Calculations on Fe on Si's site in 4H-SiC [P63mc] (4H polytype, charge -2, spin 2, on the hexagonal site of Si, about Cs symmetry, nucleus: Si with 4 C at 1.82 to 1.91 Å, 3.07 Å from the atom with the most spin, mean of 3 alike) with PBEsol on HSE06 geometries (remark: sensitive to the k-mesh) yield a net spin on the atom (in its Voronoi cell) of 0.029 electrons.
With DD-PBE0 on HSE06 geometries, we obtain for a substitutional F impurity at the O site (FO) in ferroelectric orthorhombic hafnium dioxide (charge 0, spin 1/2, on the O site with 3 Hf at a mean 2.10 Å, about C1 symmetry, nucleus: Hf with 6 O at 2.06 to 2.38 Å and 1 F at 2.19 Å, with the most spin) (remark: this charge is never the stable one; the electron may be partly the host's own) a net spin on the atom (in its Voronoi cell) of 0.271 electrons.
With HSE06, we obtain for S at a substitutional site adjacent to Cl in an interstitial position (S_Si–Clᵢ) in c-elemental silicon (charge 0, spin 1/2, about Cs symmetry, nucleus: Si with 4 Si at 2.34 to 2.36 Å, 3.44 Å from the atom with the most spin, mean of 2 alike) a net spin on the atom (in its Voronoi cell) of 0.021 electrons, a net s spin on the atom (in its PAW sphere) of 0.003 electrons, a net p spin on the atom (in its PAW sphere) of -0.001 electrons and a net d spin on the atom (in its PAW sphere) of 0.003 electrons.
With r²SCAN on HSE06 geometries, we obtain for a substitutional P impurity at the N site (PN) in β-trisilicon tetranitride (charge +1, spin 1/2, on the N site with 3 Si at a mean 1.73 Å, about C3h symmetry, nucleus: Si with 4 N at 1.72 to 1.74 Å, 3.97 Å from the atom with the most spin, mean of 6 alike) (remark: this charge is never the stable one) a net spin on the atom (in its Voronoi cell) of 0.000 electrons.